Calculated properties

Formula, Space group, Case, Method, Result
In6Ag2Ga, P-3m1, on the lattice of Mg6Ag2Ga, DFT (r2SCAN), mean distance to the nearest neighbour 2.847 Å; mean distance from the In site to its 14 nearest neighbours 3.133 Å
Sc3BiN, Pm-3m, on the lattice of Sc3InN, DFT (r2SCAN), mean distance to the nearest neighbour 2.412 Å; mean distance from the Bi site to its 12 nearest neighbours 3.150 Å